NaMnAs (#129)
functional: DFT (LDA)
net magnetic moment: 0.00 μB per atom

AuCrTe2 (P-3m1), -1% biaxial strain in the (11-20) plane
functional: DFT (PBE)
net magnetic moment: 0.80 μB per atom

TiPd6Ge3Si3 (P-6m2)
functional: DFT (PBEsol)
net magnetic moment: 0.06 μB per atom

SrCaMn2Bi4 (#99)
functional: rSCAN
remark: not the ground state
net magnetic moment: 1.10 μB per atom

molysite (FeCl3) (#148)
functional: HSEsol
net magnetic moment: 0.00 μB per atom

FeCoO4, 2D sheet, biaxial strain ε_∥ = +1%
functional: DFT (PBE)
net magnetic moment: 0.50 μB per atom

h-YFeO3 (#194), +4.5% biaxial strain parallel to (0001)
functional: DFT (PBEsol)
remark: not the ground state
net magnetic moment: 0.81 μB per atom

BaCaVO4 (#107)
functional: DFT (LDA)
net magnetic moment: 0.10 μB per atom